First-principles data

YRu3Si2 (space group P6/mmm), (10-10) surface, ending in half a plane of Si over 2 Ru by DFT (r2SCAN) → work function 5.01 eV
orthorhombic RuNbB (100) (space group Pmma, #51), half a layer of Ru termination above B by DFT (r2SCAN) → work function 4.28 eV
Ba2Nb5O9 (space group P4/mmm), (101) surface, ending in half a plane of Nb2O2 over half a plane of O and BaNbO by DFT (r2SCAN) → work function 2.28 eV
Ba2PtZn2 (space group C2/m), (100) surface, ending in Ba over Zn, Pt and Zn by DFT (r2SCAN) → work function 2.21 eV
half-Heusler PdYSb (111) (space group F-43m, #216), Sb termination above Pd by DFT (r2SCAN) → work function 5.16 eV
tetragonal AgCu7 (100) (space group P4/mmm, #123), half a layer of Cu termination above Cu3Ag by DFT (r2SCAN) → work function 4.42 eV
epsilon-TiO (10-11), O termination above Ti by DFT (r2SCAN) → work function 3.46 eV; vs lab value: TiO (phase not stated): work function 4.7 eV (photoemission spectroscopy)
HoPt2 (space group Fd-3m), (111) surface, ending in 3 Pt over Ho by DFT (r2SCAN) → work function 4.89 eV
trigonal Ir2CaP2 (10-10) (space group P3221, #154), half a layer of P termination above Ca by DFT (r2SCAN) → work function 3.55 eV
Ca3Zn4Si4 (space group Immm), (100) surface, ending in Ca3Zn4Si4 over Ca3Zn4Si4 by DFT (r2SCAN) → work function 3.87 eV
ZnTi2N MAX phase (0001), Ti termination above N by DFT (r2SCAN) → work function 4.78 eV
orthorhombic Al10Fe2Ce (110) (space group Cmcm, #63), 2 Al termination above Al by DFT (r2SCAN) → work function 4.37 eV
cubic Bi3Ba4 (211) (space group I-43d, #220), Ba termination above Bi by r²SCAN+rVV10 → work function 2.87 eV
filled skutterudite Fe4UP12 (310), 2 P termination above U (out of UFe2), P, 2 P and 2 Fe by DFT (r2SCAN) → work function 4.48 eV
kagome FeGe (0001), half a layer of Ge termination above Fe3Ge by DFT (r2SCAN) → work function 5.05 eV
Pd6Te (space group R-3m), (01-12) surface, ending in Pd over Pd, Pd and Te by DFT (r2SCAN) → work function 4.65 eV
monoclinic Zn3Yb2Ge3 (010) (space group C2/m, #12), Zn3Yb2Ge3 termination above Zn3Yb2Ge3 by DFT (r2SCAN) → work function 3.98 eV
fluorite-type Al2Pt (100), 2 Al termination above Pt by DFT (r2SCAN) → work function 3.77 eV
tetragonal Al2Ga2Ca (101) (space group I4/mmm, #139), Al termination above Ga by DFT (r2SCAN) → work function 4.47 eV
Fe2P-type Pt2Ge (0001), Pt3Ge termination above Pt3Ge2 by DFT (r2SCAN) → work function 5.16 eV
La2Co2Ga2C (space group C2/m), (100) surface, ending in Ga (out of CoGa) over Co (out of CoGa) and La by DFT (r2SCAN) → work function 4.19 eV
antiperovskite InCo3N (110), half a layer of Co termination above CoInN by DFT (r2SCAN) → work function 4.44 eV
CePdGa6 (space group P4/mmm), (102) surface, ending in Ga over Ga and Ga by DFT (r2SCAN) → work function 4.37 eV
cubic SnNi6Y12 (110) (space group Im-3, #204), Sn termination above YNi by DFT (r2SCAN) → work function 3.80 eV